Q: What does harmonic transition-state theory on r2SCAN+rVV10//rev-vdW-DF2 give for the reaction Ir(EtCp)(chd)* → Ir(chd)* + (EtCp)* on Ir(111) precovered with 5.6 NH per nm² (1.61 nm² cell, chd: 1,3-cyclohexadiene) (remark: the same calculation in rev-vdW-DF2 missed its lab check on clean surfaces' barriers; the layer rearranges into a lower form than its reference; counts from the reactant's rearranged layer; the top may be too high, as its layer is in a higher form than the reactant's; the search may have missed a lower arrangement of the layer; the path may rise further; only an estimate, as no saddle converged; may be too fast, as any rise to the separated fragments isn't counted)?
A: The base-10 logarithm of the forward reaction rate constant in s⁻¹ at 200 °C is -4.6, the base-10 logarithm of the forward reaction rate constant in s⁻¹ at 300 °C is -1.5 and the base-10 logarithm of the forward reaction rate constant in s⁻¹ at 400 °C is 0.6.

Q: What does harmonic transition-state theory on rev-vdW-DF2 give for the dissociation of Al(C2H5)3* into Al(C2H5)2* and C2H5* on the Al/Ir-terminated IrAl(110) surface precovered with 15.6 Ir atoms per nm² (1.02 nm² cell) (remark: this method missed its lab check on clean surfaces' barriers; a bond is so stretched that an adsorbate may be little more than its pieces; an adsorbed state may be short-lived; it may split as it lands; no saddle, as the path falls straight to the products; may be too fast, as any rise to the separated fragments isn't counted)?
A: The base-10 logarithm of the forward reaction rate constant in s⁻¹ at 200 °C is 11.4, the base-10 logarithm of the forward reaction rate constant in s⁻¹ at 300 °C is 11.5 and the base-10 logarithm of the forward reaction rate constant in s⁻¹ at 400 °C is 11.5.

Task: estimate the harmonic transition-state theory on optB88-vdW//rev-vdW-DF2 result for CH3N(CH3)CH2C(CH3)O(ads) → CH3CCH2N(CH3)CH3(ads) + O(ads) on Al-terminated NiAl(100) (remark: the same calculation in rev-vdW-DF2 missed its lab check on barriers).
Answer: base-10 logarithm of the forward reaction rate constant in s⁻¹ at 200 °C 6.4, base-10 logarithm of the forward reaction rate constant in s⁻¹ at 300 °C 7.6, base-10 logarithm of the forward reaction rate constant in s⁻¹ at 400 °C 8.5, log10 of the backward rate constant in site⁻¹ s⁻¹ at 300 °C and unit coverages -3.1 and common logarithm of the reaction probability per molecule striking the surface from the gas at 300 °C 0.0

Q: What does harmonic transition-state theory on RPBE//rev-vdW-DF2 give for *WO2(C2H5)Cl + *H → *WO2Cl + *C2H6 on W(110)?
A: The log10 of the forward reaction rate per site in s⁻¹ at unit coverages and 200 °C is -5.6, the log10 of the forward reaction rate per site in s⁻¹ at unit coverages and 300 °C is -2.3, the log10 of the forward reaction rate per site in s⁻¹ at unit coverages and 400 °C is 0.1 and the log10 of the backward rate constant in site⁻¹ s⁻¹ at 300 °C and unit coverages is -1.7.

Q: What does harmonic transition-state theory on rev-vdW-DF2 give for the reaction Mo((CH3)3CN)2Cl2* → Mo(CH3C(CH2)(CH3)N)((CH3)3CN)Cl2* + H* on Mo(110) precovered with 14.3 Al per nm² (1.75 nm² cell) (remark: this method missed its lab check on clean surfaces' barriers; an adsorbed state may be short-lived; it may split as it lands; may be too fast, as any rise to the separated fragments isn't counted)?
A: The base-10 logarithm of the forward reaction rate constant in s⁻¹ at 200 °C is 4.5, the base-10 logarithm of the forward reaction rate constant in s⁻¹ at 300 °C is 5.9 and the base-10 logarithm of the forward reaction rate constant in s⁻¹ at 400 °C is 7.0.

Task: estimate the harmonic transition-state theory on rev-vdW-DF2 result for the reaction NH* → H* + N* on Al/Cu-terminated θ-CuAl2(101) (remark: this method missed its lab check on barriers).
Answer: base-10 logarithm of the forward reaction rate constant in s⁻¹ at 200 °C 1.3, base-10 logarithm of the forward reaction rate constant in s⁻¹ at 300 °C 3.4 and base-10 logarithm of the forward reaction rate constant in s⁻¹ at 400 °C 4.9

Task: estimate the harmonic transition-state theory on rev-vdW-DF2 result for the reaction CH2CHCH2* → CH2CHCH* + H* on Co/Si-terminated CoSi2(110) (remark: this method missed its lab check on barriers).
Answer: base-10 logarithm of the forward reaction rate constant in s⁻¹ at 200 °C 6.3, base-10 logarithm of the forward reaction rate constant in s⁻¹ at 300 °C 7.4, base-10 logarithm of the forward reaction rate constant in s⁻¹ at 400 °C 8.2 and log10 of the backward rate constant in site⁻¹ s⁻¹ at 300 °C and unit coverages 5.3

Q: What does harmonic transition-state theory on RPBE//rev-vdW-DF2 give for the reaction Rh(C2H4)2(Cp)* → Rh(C2H4)2* + (Cp)* on Rh(111) precovered with 10.2 O per nm² (1.57 nm² cell) (remark: includes a transfer of charge that depends on the cell, and is probably overstated; the barrier may be too high, as the path starts above the reactants' lowest state; DFT didn't follow the whole path; may be too fast, as any rise to the separated fragments isn't counted; the reactant is unbound in this method, so this means little)?
A: The base-10 logarithm of the forward reaction rate constant in s⁻¹ at 200 °C is -3.5, the base-10 logarithm of the forward reaction rate constant in s⁻¹ at 300 °C is -0.7 and the base-10 logarithm of the forward reaction rate constant in s⁻¹ at 400 °C is 1.3.